Simulation summary

[HSE06+D3] ordered YOBr₀.₅I₀.₅ (P4mm, no. 99), shear strain of +2.25% between the [110] and [001] directions (remark: without LO-TO splitting): highest zone-center phonon frequency = 537 cm-1